| compound | space group | method | remark | energy of mixing from LaGeSi and ScGeSi in the I-4m2 structure [meV/atom] |
|---|---|---|---|---|
| monoclinic Ge2 La1 Sc1 Si2 | P2 | DFT (PBEsol) | doubtful: it includes the strain energy of another functional's geometry | 67.29 |